β-Si3N4(0001) with 6.0 Si-H and 6.0 NH per nm², band of the bend of NH bonded to two Si (mixed with the antisymmetric Si-N stretch of NH bonded to two Si; 9 modes per cell), cell area 1.5 nm² | r²SCAN+rVV10 (remark: such values missed their lab check in r2SCAN+rVV10) | intensity-weighted band centre (harmonic): 1158 cm⁻¹ | harmonic vibrational frequency upon H-to-D isotopic substitution: 1020 cm⁻¹
diamond cubic Si, N_i center, charge -1, C2 symmetry, local vibrational mode: the highest of 2, an asymmetric Si-N-Si stretch | PBEsol at r²SCAN's lattice | harmonic mode frequency ω (64-site supercell, Brillouin zone sampled at one point): 1115 cm⁻¹
amorphous SiO2 with a surface OH density of 4.1 nm⁻², band of the Hf-N stretch of N bonded to two C and Hf (mixed with the rock of CH3 bonded to C; skeletal bend at N bonded to two C and Hf; the highest in wavenumber of 3 such; one mode per cell) at the reacting site after the step O-H* + Hf(NEtMe)4 → O-Hf(NEtMe)3* + HNEtMe, cell area 1.5 nm² | r²SCAN+rVV10 (remark: such values missed their lab check in r2SCAN+rVV10; one small patch, and a learned potential made the glass; the product may have lower forms) | harmonic normal-mode frequency: 577 cm⁻¹ | harmonic vibrational frequency upon H-to-D isotopic substitution: 503 cm⁻¹
hydroxylated monoclinic HfO2(-111) with terminal and bridging OH densities of 2.3 and 2.3 nm⁻² respectively, band of the O-H stretch of hydrogen-bonded OH bonded to two Hf (one mode per cell) at the reacting site after the step O-H* + HfCl4 → O-HfCl3* + HCl, cell area 1.3 nm² | r²SCAN+rVV10 (remark: such values missed their lab check in r2SCAN+rVV10; the product may have lower forms) | harmonic normal-mode frequency: 3057 cm⁻¹ | harmonic vibrational frequency upon H-to-D isotopic substitution: 2230 cm⁻¹